Simulation summary

r2SCAN+rVV10 predicts that a surface Al atom (bonded to 5 O, and to O of the adsorbate; 1.9 Å below the adsorbate-free surface's top heavy atom) beside intact adsorbed acetone on amorphous Al2O3 with 7.2 OH per nm² (coverage 0.90 per nm²) (remark: one small patch, and a learned potential made the glass; the surface is metastable, as it has a lower form) has a smallest bond length d(Al–O) of 1.83 Å, a maximum Al–O bond length of 2.12 Å and a length of the Al-O bond to the adsorbed species of 1.95 Å.